First-principles data

* YAG (Y3Al5O12) (Ia-3d), N on O's site: r2SCAN shortest N–O separation, defect charge +3 1.26 angstrom, distance of the N atom from the lattice site, charge +3 0.67 angstrom